Simulation summary

We ran HSE06 on F on O's site next to a vacancy of In in bixbyite In2O3 (Ia-3) (on the In site with 6 O neighbours at a mean 2.19 Å, net spin 1 μB at charge +1 and 0 μB at charge 0) (remark: one charge is never the lowest (negative U); a lower electronic state was found; such energies were too low in their lab check) and found that its vertical photoionisation energy for electron release from charge state 0 is 2.14 eV.
We ran DD-r²SCAN on Rh on Si's site in 3C-SiC (F-43m) (net spin 1 μB at charge 0 and 2 μB at charge -1) (remark: such values missed their lab check) and found that its vertical photoionisation energy for electron release from charge state -1 is 0.57 eV and its vertical transition energy for radiative hole capture, initial charge state -1 is 2.03 eV.
When P on Si's site next to P on Si's site in alpha-quartz SiO2 (P3221) (net spin 1 μB at charge -1 and 0 μB at charge -2, in a metastable form at charge -2) is calculated with DD-r²SCAN (remark: one charge is never the lowest (negative U); it has rearranged away from the named sites; such values missed their lab check), the vertical photoionisation energy for electron release from charge state -2 is 4.73 eV and the vertical transition energy for radiative hole capture, initial charge state -2 is 5.85 eV.
We ran r2SCAN on an osmium-on-gallium substitution in monoclinic Ga2O3 (at the Ga site with 6 O neighbors (average distance 2.00 Å), spin moment 2 μB in the +1 charge state and 1 μB in the 0 charge state) (remark: such energies were too low in their lab check) and found that its vertical photoionisation energy for electron release from charge state 0 is 1.13 eV.
When a molybdenum-on-titanium substitution in tetragonal SrTiO3 (μ_tot(q = +2) = 0 μB, μ_tot(q = +1) = 1 μB) is calculated with r2SCAN (remark: depends on the cell's size; may include a distortion of the host itself; such energies were too low in their lab check), the vertical photoionisation energy for electron release from charge state +1 is 1.07 eV and the vertical transition energy for radiative hole capture, initial charge state +1 is 1.23 eV.
When F on O's site in theta-Al2O3 (C2/m) (on the O site with 3 Al neighbours at a mean 1.79 Å, net spin 0 μB at charge +1 and 1 μB at charge 0, in a metastable form at charge +1) is calculated with r2SCAN (remark: one charge is never the lowest (negative U); such energies were too low in their lab check), the vertical photoionisation energy for electron release from charge state 0 is 3.19 eV and the vertical transition energy for radiative hole capture, initial charge state 0 is 2.37 eV.
When an arsenic-on-aluminum substitution in AlN (μ_tot(q = -1) = 1 μB, μ_tot(q = -2) = 0 μB) is calculated with r2SCAN (remark: one charge is never the lowest (negative U); such energies were too low in their lab check), the vertical photoionisation energy for electron release from charge state -2 is 1.82 eV and the vertical transition energy for radiative hole capture, initial charge state -2 is 3.09 eV.
When F on O's site in monoclinic ZrO2 (P21/c) (on the O site with 3 Zr neighbours at a mean 2.09 Å, net spin 0 μB at charge +1 and 1 μB at charge 0) is calculated with HISS (remark: such values missed their lab check), the vertical photoionisation energy for electron release from charge state 0 is 1.28 eV.